First-principles data

Q: What does RPBE//rev-vdW-DF2 give for SiH3CH3* → SiH2CH3* + H* on Co-precovered Co/Si-terminated CoSi(100) (20.5 Co/nm²) (A = 1.17 nm²) (remark: only an estimate, as no saddle converged)?
A: The ETS relative to the gas-phase reactant is -0.98 eV and the ΔETS relative to the clean surface (gas-phase reference for both) is -0.68 eV.